Calculated properties

PBEsol, at 300 K with vibrations gives SrAu4Cd2 [I4/mmm] a volume at 300 K with vibrations by PBEsol of 20.76 Å³ per atom.

r2SCAN+rVV10 gives TlLaCd3Se5 [R3m] a mean electron effective mass of 0.21 electron masses.